{"compound": "decomposition of adsorbed Co(CO)₂(NO) to adsorbed Co(CO)(NO) and adsorbed CO on Al/Co-terminated CoAl(110)", "method": "rev-vdW-DF2", "dTS(Co-C), breaking bond [Å]": 2.88, "abs(ν_imag) at the TS, rigid slab [cm-1]": 44, "q_Bader(ads) at the TS [e]": -1.23, "ZPE correction to Ea,fwd [eV]": -0.01}